With SCAN+rVV10, we obtain for V2TaNbO8 in Immm a density of states within about 0.4 eV of the Fermi level of 0.351 states/eV per atom, a spin polarisation near the Fermi level of 93.48 % and a largest spin moment on one atom of 1.805 μB.
With vdW-DF2, we obtain for Ni replacing Ir in Al2IrLa in R3m, #160 (1 in every 16 substituted) a density of states within about 0.4 eV of the Fermi level of 0.682 states/eV per atom.